Simulation summary

Ag3(PF6)F2 [C222, #21]; r2SCAN + SOC; electronic band gap at the r2SCAN+SOC level: 1.80 eV
BaLaAuTe2S [Cmcm]; r2SCAN + SOC; electronic band gap at the r2SCAN+SOC level: 1.03 eV